{"compound": "ScRu2Sb", "space_group": "#225", "method": "r2SCAN+rVV10", "formation energy per atom [eV per atom]": -0.67}
{"compound": "SrCa2Si2O7", "space_group": "#139", "method": "r²SCAN", "formation energy per atom [eV per atom]": -3.10}
{"compound": "PbW2O7", "space_group": "#36", "method": "HSE06+D3", "formation energy per atom [eV per atom]": -1.80}
{"compound": "Gd2GeI2", "space_group": "#164", "method": "r2SCAN+rVV10", "formation energy per atom [eV per atom]": -1.39}
{"compound": "LuRhIn", "space_group": "Pnma", "method": "r²SCAN", "formation energy per atom [eV per atom]": -0.81}
{"compound": "Ca2Ir2Ge", "space_group": "#71", "method": "r²SCAN", "formation energy per atom [eV per atom]": -0.64}
{"compound": "Pb4Hf2Ta2O13", "space_group": "#44", "method": "r2SCAN+rVV10", "formation energy per atom [eV per atom]": -2.71}
{"compound": "Cu6Ga4S9", "space_group": "#1", "method": "r²SCAN", "formation energy per atom [eV per atom]": -0.59}
{"compound": "NiInGe", "space_group": "#166", "method": "r²SCAN", "formation energy per atom [eV per atom]": -0.15}
{"compound": "rock salt LaTe", "method": "r2SCAN+rVV10", "formation energy per atom [eV per atom]": -1.84, "experiment": "formation enthalpy = -279.2 kJ/mol, or -1.447 eV/atom (298 K, Knudsen effusion mass spectrometry)"}
{"compound": "MgPd3", "space_group": "#194", "method": "r²SCAN", "formation energy per atom [eV per atom]": -0.45}
{"compound": "Rb4ZrO4", "space_group": "#114", "method": "r²SCAN", "formation energy per atom [eV per atom]": -2.17}
{"compound": "BaThBi4", "space_group": "Cmcm", "method": "r2SCAN+rVV10", "formation energy per atom [eV per atom]": -0.72}
{"compound": "Ba2CuNiN2", "space_group": "Pmmm", "method": "r²SCAN", "formation energy per atom [eV per atom]": -0.46}
{"compound": "AsOCl", "space_group": "#14", "method": "r²SCAN", "formation energy per atom [eV per atom]": -1.04}
{"compound": "LiCrGeO4", "space_group": "#26", "method": "r2SCAN+U", "formation energy per atom [eV per atom]": -2.19}
{"compound": "KCdP", "space_group": "P63/mmc", "method": "r²SCAN", "formation energy per atom [eV per atom]": -0.48}
{"compound": "Rb2ZrO2S", "space_group": "#63", "method": "r²SCAN", "formation energy per atom [eV per atom]": -2.43}
{"compound": "Ba(BrO3)Br", "space_group": "Pnma", "method": "r²SCAN", "formation energy per atom [eV per atom]": -1.22}
{"compound": "Pd4Sb", "space_group": "#87", "method": "r²SCAN", "formation energy per atom [eV per atom]": -0.34}
{"compound": "Ca2NBr", "space_group": "#166", "method": "r²SCAN", "formation energy per atom [eV per atom]": -1.64}
{"compound": "La4Ni2CdSn", "space_group": "I4/mcm", "method": "r²SCAN", "formation energy per atom [eV per atom]": -0.49}
{"compound": "Zr2WB6", "space_group": "#191", "method": "r²SCAN", "formation energy per atom [eV per atom]": -0.73}
{"compound": "half-Heusler LuPtSb", "method": "r²SCAN", "formation energy per atom [eV per atom]": -1.31}